DFT results

| Compound | System | Theory | Remark | Result |
|---|---|---|---|---|
| Si dangling bond (backed by two O and one Si) with Al in place of the Si near the interface of SiO2 on Si0.75Ge0.25(110) strained to Si | 1.4 Å into the amorphous SiO2 from interface 1 | HSE | one site in one model; a hybrid's energy for a metal is a doubtful reference; not checked against measurements | passivation reaction energy (negative if exothermic) exchanging atoms with fcc Al and Si (Fermi level at mid-gap of Si0.75Ge0.25) -1.51 eV |
| silicon dangling bond bonded to three N with Al substituted for the silicon atom, near the interface of Si3N4 on the polar faces of Al0.25Ga0.75N | 1.0 Å into the amorphous Si3N4 from interface 2, the N face, (000-1), of Al0.25Ga0.75N against Si3N4 | HSE | one site in one model; a hybrid's energy for a metal is a doubtful reference; not checked against measurements | passivation reaction energy (negative if exothermic) exchanging atoms with fcc Al and Si (Fermi level at mid-gap of Al0.25Ga0.75N) -0.56 eV |